SevenNet-l3i5 (machine-learned potential) gives B4PAsSb2 (I-42m) (remark: without LO-TO splitting) a highest-frequency Γ mode without LO–TO splitting of 702 cm⁻¹.